Calculated properties

Compound & Case & Functional & Shortest bond length Si-O [Å] & Longest bond length Si-O [Å] & Bond length Si-C [Å] & Height above the adsorbate-free surface's top heavy atom [Å] \\
\hline
α-cristobalite SiO2(101) with 4.9 single silanols per nm² & Si atom (in a molecule with no bond to the surface; bonded to 3 O and C) of intact adsorbed SiPh(OMe)3, coverage 0.61 per nm² & r2SCAN+rVV10 & 1.63 & 1.64 & 1.85 & 2.1 \\